BEEF-vdW + harmonic transition-state theory on rescaled rev-vdW-DF2 geometries and vibrations predicts that outward diffusion of N at the Cu(111) surface (2.0 N atoms/nm², from its most stable site 2.15 to 4.3 Å deep to that up to 2.15 Å deep) has a base-10 logarithm of the rate constant in s⁻¹ at 200 °C of -0.9, a base-10 logarithm of the rate constant in s⁻¹ at 300 °C of 1.5 and a base-10 logarithm of the rate constant in s⁻¹ at 400 °C of 3.2.

transition-state theory on r2SCAN+rVV10 predicts that the reaction Si-O + H2O → Si-OH + H-O of one molecule with one Si-O bond in organosilicate glass (SiCOH) with one methyl group to each Si (modelled as Si22C22O33H66) (at one 1.63 Å bond picked as typical, with the attacked Si bonded to 3 O and 1 C, and the leaving O to 2 Si at an angle of 130° to the bond) (remark: not checked against measurements; the glass is a bond-switching model; may be several orders of magnitude too high; no tunnelling or back reaction) has a decadic logarithm of the rate coefficient in s⁻¹ for a molecule in the site neighbouring the bond at 25 °C of -14.7 and a log10 of the number of reactions per bond per second at 25 °C when equilibrated with the gas at 1 bar of -15.2.

RPBE + harmonic transition-state theory on rescaled rev-vdW-DF2 geometries and vibrations predicts that inward diffusion of O at the Al-terminated γ-TiAl(110) surface (indices of the four-atom cell, 1.5 O atoms/nm², from its most stable site up to 2.15 Å deep to that 2.15 to 5 Å deep) (remark: not checked against measurements) has a base-10 logarithm of the rate constant in s⁻¹ at 200 °C of -1.2, a base-10 logarithm of the rate constant in s⁻¹ at 300 °C of 1.3 and a base-10 logarithm of the rate constant in s⁻¹ at 400 °C of 3.0.

transition-state theory on CCSD(T)//PBE0-D3(BJ) with Lindemann falloff predicts that the gas-phase reaction Zn(C2H5)Cl → ZnHCl + C2H4 (remark: the same calculation in ωB97M-V missed its lab check on main-group rates) has a log10 k (s⁻¹) at 300 °C in 100 Pa N2 of -7.0.

rev-vdW-DF2 + harmonic transition-state theory predicts that inward oxygen diffusion at TiSi2(111) (C54 phase, Si-terminated) (axes a < b < c, 1.5 O atoms/nm², from its most stable site up to 2.15 Å deep to that 2.15 to 4.3 Å deep) (remark: not checked against measurements; the clean surface is partly reconstructed) has a base-10 logarithm of the rate constant in s⁻¹ at 200 °C of 6.5, a base-10 logarithm of the rate constant in s⁻¹ at 300 °C of 7.6 and a base-10 logarithm of the rate constant in s⁻¹ at 400 °C of 8.5.

rev-vdW-DF2 + harmonic transition-state theory gives outward migration of nitrogen at Al(111) (2.0 N atoms/nm², from its most stable site up to 2.15 Å deep to that on the surface) (remark: a lower route may have been missed) a base-10 logarithm of the rate constant in s⁻¹ at 200 °C of 2.8, a base-10 logarithm of the rate constant in s⁻¹ at 300 °C of 4.6 and a base-10 logarithm of the rate constant in s⁻¹ at 400 °C of 5.9.

rev-vdW-DF2 + harmonic transition-state theory gives C out-diffusion at Si-terminated CoSi2(111) (2.0 C atoms/nm², from its most stable site up to 2.58 Å deep to that on the surface) (remark: not checked against measurements; the thin clean slab is slightly more stable with its upper planes slid) a base-10 logarithm of the rate constant in s⁻¹ at 200 °C of 9.4, a base-10 logarithm of the rate constant in s⁻¹ at 300 °C of 10.1 and a base-10 logarithm of the rate constant in s⁻¹ at 400 °C of 10.5.

transition-state theory on r2SCAN+rVV10 gives the reaction Hf-N + H2O → Hf-OH + H-N of one molecule with one Hf-N bond in non-crystalline Hf2Si2O5N2 (at one 2.17 Å bond picked as typical, with the attacked Hf bonded to 3 N and 5 O, and the leaving N to 1 Si and 3 Hf at angles of 90°, 109° and 125° to the bond) (remark: not checked against measurements; a learned potential made the glass; other bonds change too; may be several orders of magnitude too high; the search is unsure in glasses with a metal; the attacked bond doesn't fully break; a higher saddle may lie on the way; no tunnelling or back reaction) a decadic logarithm of the rate coefficient in s⁻¹ for a molecule in the site neighbouring the bond at 25 °C of -1.3 and a log10 of the number of reactions per bond per second at 25 °C when equilibrated with the gas at 1 bar of -5.7.